DFT results

At the HSE06 + spin-orbit coupling level, the AlSb0.3125As0.6875/In0.0625Al0.9375As0.5Sb0.5 interface on In0.6875Al0.3125As(001) shows an electron barrier from the first layer into the second of 0.155 eV, a hole barrier from the first layer into the second of -0.0451 eV, a theoretical first layer's gap of 1.44 eV and a theoretical second layer's gap of 1.55 eV. At the r2SCAN+rVV10 level, Li4Hg3Sb in I4/mmm shows a density of 8.31 g/cm³, an energy above competing phases of 47 meV/atom, a cohesive energy of 1.86 eV/atom and a states at Fermi level of 0.24 per eV per atom. According to r2SCAN+rVV10, a bilayer with YOBr on top of HfS3 has a binding energy of 13.2 meV/Å², a spacing of 3.47 Å and an interface dipole of -0.0320 eV. According to r2SCAN+rVV10 with HSE06 band edges, P4/nmm NaMgAs(001) on P-3m1 MgI2(0001) has a valence offset (film less substrate) of 3.66 eV and a conduction offset (film less substrate) of 1.28 eV. At the r2SCAN level, Ca3AsBr3 in Pm-3m shows a density of 3.47 g/cm³, an energy above competing phases of 6 meV/atom and a cohesive energy of 3.92 eV/atom. At the r2SCAN+rVV10 level, Cu(111) (Fm-3m) on a Si3N4(0001) (P63/m) substrate (remark: this method failed a lab check: work of separation) shows a work of separation of 2.24 J/m². At the r2SCAN+rVV10 level, Dy(10-11) (P63/mmc) on a Zr2N2S(10-10) (P63/mmc) substrate, coincidence cell 2 (remark: this method failed a lab check: work of separation) shows a work of separation of 2.29 J/m². At the r2SCAN+rVV10 with HSE06 band edges level, the ThO2(110) (Fm-3m)/CuGaS2(101) (I-42d) heterointerface shows a valence offset (film less substrate) of -2.06 eV and a conduction offset (film less substrate) of 1.79 eV. At the r2SCAN+rVV10 with HSE06 band edges level, Ba3Nb2O8(01-12) (R-3m) with a PrCd(100) (Pm-3m) overlayer (remark: this method failed a lab check: a barrier's change between two metals on one substrate; 4f levels left out) shows an electron barrier of 1.16 eV and a hole barrier of 5.03 eV. At the r2SCAN+rVV10 level, Im-3m Ta(100) on I4/mmm Ba2ZrS4(001) (remark: this method failed a lab check: work of separation) shows a work of separation of 1.49 J/m². At the r2SCAN+rVV10 with HSE06 band edges level, MgAl2O4(110) (Fd-3m) with an Ir2P(110) (Fm-3m) overlayer (remark: this method failed a lab check: a barrier's change between two metals on one substrate) shows an electron barrier of 4.22 eV and a hole barrier of 3.05 eV. At the r2SCAN+rVV10 level, CaCl2(010) (Pnnm) on a BaMg2Bi2(0001) (P-3m1) substrate shows a work of separation of 0.481 J/m², a shortest distance across of 2.42 Å and an interface dipole of 0.655 eV. According to r2SCAN+rVV10, Mo3Ga(100) (Pm-3n) on a Cu(110) (Fm-3m) substrate, coincidence cell 4 has a work of separation of 3.88 J/m², a shortest distance across of 2.39 Å and a contact potential of -0.383 eV. At the r2SCAN+rVV10 level, 1L-PtS2 supported on Sb(0001) shows a unrelaxed work of separation of 0.263 J/m², a spacing of 3.28 Å, a work function of the contact of 4.13 eV and a change of vacuum level on adding the sheet of 0.608 eV. According to r2SCAN+rVV10, I4/mmm TiAl3(001) on Cmcm YSi(010), fit 4 has a work of separation of 2.05 J/m², a shortest distance across of 2.62 Å and a contact potential of 1.84 eV. According to r2SCAN+rVV10, HoS(100) (Fm-3m) on a WO3(001) (P4/nmm) substrate has a shortest distance across of 2.15 Å and an interface dipole of -3.51 eV. At the r2SCAN+rVV10 with HSE06 band edges level, the Ca4As2O(001) (I4/mmm)/MgB4(101) (Pnma) heterointerface shows a valence offset (film less substrate) of -1.54 eV and a conduction offset (film less substrate) of -0.350 eV. According to r2SCAN+rVV10, CuSbS2(001) (Pnma) on a SrS(100) (Fm-3m) substrate has a work of separation of 0.602 J/m², a shortest distance across of 2.26 Å and an interface dipole of 0.851 eV. At the r2SCAN+rVV10 with HSE06 band edges level, the PbClF(001) (P4/nmm)/Ag5SbS4(010) (Cmc21) heterointerface shows a valence offset (film less substrate) of -1.78 eV and a conduction offset (film less substrate) of 1.03 eV. When Pt on HfO2 is measured, the Schottky barrier for holes is 2.8 eV (film, 298 K, insulator valence band top to Pt Fermi level, XPS valence band spectra). At the r2SCAN with HSE06 band edges level, the amorphous HfO2/Pt interface (remark: a learned potential made the glass; doubtful) shows a hole barrier of 2.77 eV. At the r2SCAN with HSE06 band edges level, V3Si on BeTe(110) (remark: this method failed a lab check: a barrier's change between two contacts on one III–V crystal; this method failed a lab check: a barrier's change between two nitrides or other such compounds on Si or Ge) shows an electron barrier of 1.38 eV and a hole barrier of 1.03 eV. According to dielectric-dependent PBE0, amorphous Si0.8B0.2O1.9 deposited on GaN (remark: a learned potential made the glass) has a theoretical insulator gap of 10.1 eV. According to r2SCAN+rVV10, orthorhombic Y4C5 in Pbam has a work of adhesion to MgO(001) by r2SCAN+rVV10 of 0.58 J/m². At the r2SCAN+rVV10 level, TiAl3(112) (I4/mmm) on an In2Ge2O7(110) (C2/m) substrate (remark: this method failed a lab check: work of separation) shows a work of separation of 1.93 J/m². According to r2SCAN+rVV10 with HSE06 band edges, the CaHI(001) (P4/nmm)/BaCu2O2(001) (I41/amd) heterointerface has a valence offset (film less substrate) of -2.51 eV and a conduction offset (film less substrate) of -1.18 eV. At the r2SCAN+rVV10 level, Ni2B(110) (I4/mcm) on a Hf5Te4(110) (I4/m) substrate shows a work of separation of 2.64 J/m², a shortest distance across of 2.37 Å and a contact potential of 1.28 eV. According to r2SCAN+rVV10 with HSE06 band edges, the interface between CoAl(110) and baddeleyite-structured HfO2(−111) has an electron barrier of 1.98 eV. According to r2SCAN+rVV10, P63/mmc Ti2AlC(0001) on R-3m Ti5Al2C3(0001) has a work of separation of 4.68 J/m², a shortest distance across of 2.87 Å and a contact potential of 0.537 eV. At the r2SCAN level, tetragonal Ir5Rh4 in I4/mmm shows a density of 18.13 g/cm³, an energy above competing phases of -1 meV/atom, a cohesive energy of 6.40 eV/atom and a states at Fermi level of 0.94 per eV per atom. At the r2SCAN+rVV10 level, Fm-3m YSb(100) on Fm-3m K2PtCl6(100) shows a shortest distance across of 3.03 Å and an interface dipole of -0.00348 eV. According to r2SCAN+rVV10 with HSE06 band edges, the GaSe(0001) (P63/mmc)/ScPO4(100) (I41/amd) heterointerface has a valence offset (film less substrate) of 3.61 eV and a conduction offset (film less substrate) of -1.31 eV. According to r2SCAN+rVV10, NdPt2(100) (Fd-3m) on a TiO2(112) (I41/amd) substrate (remark: this method failed a lab check: work of separation) has a work of separation of 1.91 J/m².